Simulation summary

Calculations on a potassium chloride (100)/rubidium calcium fluoride (100) heterostructure with r2SCAN+rVV10 with HSE06 band edges yield a barrier height for holes going from KCl to RbCaF3 of 2.09 eV and a barrier height for electrons going from RbCaF3 to KCl of -0.0340 eV.
With r2SCAN+rVV10 with HSE06 band edges, we obtain for P6/mmm SrPd5(10-10) on P-4m2 AlInAs2(100) [zincblende (110)] (remark: this method failed a lab check: a barrier's change between two metals on one substrate) a Schottky barrier height for electrons of 0.663 eV and a Schottky barrier height for holes of 0.735 eV.
Calculations on a zinc orthostannate (100) [spinel (110)]/TaRuSb(110) heterostructure with r2SCAN+rVV10 with HSE06 band edges yield a barrier height for holes going from Zn2SnO4 to TaRuSb of -2.03 eV and a barrier height for electrons going from TaRuSb to Zn2SnO4 of -0.464 eV.
With r2SCAN+rVV10, we obtain for TmAu(111) on top of CuAu3(111) a work of separation (WoS) of 3.03 J/m^2, a shortest nearest-neighbor distance across the interface of 2.73 Å and a contact potential difference Φ(TmAu) − Φ(CuAu3) of -2.50 eV.